We ran rev-vdW-DF2 on the cleavage of H2O* into OH* and H* on the (0001) face of ruthenium predosed with 3.1 Me-amd per square nanometre (1.59 nm² cell, Me-amd: N,N'-dimethylacetamidinate) and found that its r(O···H) of the scissile bond in the transition structure is 1.41 Å, its ν_imag of the transition state (magnitude, slab frozen) is 1073 1/cm, its net atomic Bader charges summed over the adsorbate in the transition state is -0.40 e and its zero-point energy contribution to the forward activation barrier is -0.19 eV.